Simulation summary

formula; method; remark; minimum Cu distance at the step's foot [Å]; Bader charge at the foot of the step [e]; magnitude of the Hirshfeld spin moment at the step's foot [μ_B]
single Cu adatom at a B-type step on Cu(111) with 50% Co in the edge row, at every other site; PBEsol; the added element's arrangement is assumed; 2.35; -0.02; 0.02